First-principles data

MS1 run on Sn4Ge4Se5Te3 [Pm], sheet, 1 layer (remark: doubtful) finished: ionization potential = 4.1 eV
TASK run on Al2 Mo1 N4 W1(11-20) [P3m1, trigonal], 4.5 Å thick film finished: ionization potential = 2.9 eV
r2SCAN run on Ga2 Se1 Te1, neutral V_Te center in a sheet, 32-atom host supercell finished: ionization potential = 5.5 eV
PBEsol run on Cd1 Hg1 Te2(001) [Pnma, orthorhombic], 6.0 Å thick film finished: ionization potential = 4.7 eV
rVV10 run on Se6 Sn2 Te1 [C2/m, monoclinic], two-dimensional structure, 1L finished: ionization potential = 5.9 eV
HISS run on scheelite-type lutetium phosphate(001), 11.0 Å thick film finished: ionization potential = 9.2 eV
HSE06 run on vanadium dioxide(100) [P-1, triclinic], 13.8 Å thick film finished: ionization potential = 5.3 eV
r2SCAN run on HfTiSnS6 [Cm], sheet, 1 layer finished: ionization potential = 6.7 eV
r2SCAN run on zincblende zinc polonide(110), 15.5 Å thick film finished: ionization potential = 4.9 eV
HSEsol+SOC run on O3 Re1 Sr1(110) [C2/m, monoclinic], 15.6 Å thick film finished: ionization potential = 4.1 eV
LDA run on SnGe5 [Cmc21], (110) surface, 12.3 Å film, hydrogen-capped finished: ionization potential = 4.5 eV
N12 run on Ag2 Sr1 Te2(10-11) [P-3m1, trigonal], 14.2 Å thick film finished: ionization potential = 4.0 eV
PBEsol run on Bi1 Cs1 Mg1(100) [P4/nmm, tetragonal], 10.0 Å thick film finished: ionization potential = 3.1 eV
LDA run on Cd2 Pb2 Se5 Sn1(100) [R-3m, rhombohedral], 10.7 Å thick film finished: ionization potential = 4.6 eV
r2SCAN run on N2 Se1 Th2(11-20) [P-3m1, trigonal], 6.0 Å thick film finished: ionization potential = 4.0 eV
r²SCAN+SOC run on Ge1 O4 Ti1(100) [I-4m2, tetragonal], 5.6 Å thick film finished: ionization potential = 7.0 eV
PBEsol run on Ba2 Cl1 In1 O3(100) [P4/nmm, tetragonal], 10.5 Å thick film finished: ionization potential = 4.6 eV
optB88-vdW run on Ag2 Ba1 Hf1 Se4(001) [I222, orthorhombic], 8.5 Å thick film finished: ionization potential = 5.6 eV
MS-PBEl run on RbClF [I4/mmm], (001) surface, 9.2 Å film finished: ionization potential = 5.8 eV
r²SCAN+rVV10 run on Cd3 S2 Te1(11-20) [P3m1, trigonal], 10.7 Å thick film finished: ionization potential = 5.7 eV
r²SCAN+D3(BJ) run on In3Al2PAs4 [Imm2], (100) surface, 4.1 Å film finished: ionization potential = 5.5 eV
PBEsol+D3 run on BaS3 [Aea2], (010) surface, 8.6 Å film finished: ionization potential = 4.5 eV
r2SCAN run on As1 Cd1 Na1(010) [Pnma, orthorhombic], 8.9 Å thick film finished: ionization potential = 4.0 eV
PBEsol run on Ga2 Se1 Si1(110) [I-42d, tetragonal], 10.0 Å thick film finished: ionization potential = 5.0 eV